Calculated properties

At the HSE06 level, a Si atom (bonded to 1 H at 1.46 Å, 1 O at 1.66 Å and 2 Si at 2.37 to 2.38 Å; bonded to the added H; 2.6 Å into the Si from the interface) at a regular Si-Si bond with added H and NH2 (charge 0; 0.4 Å into the Si from the interface) in a stack of SiO2 on (001) silicon (model 2) (remark: one small model of the interface) shows an intrinsic-atomic-orbital (IAO) charge of Si (ground state) of 0.68 e.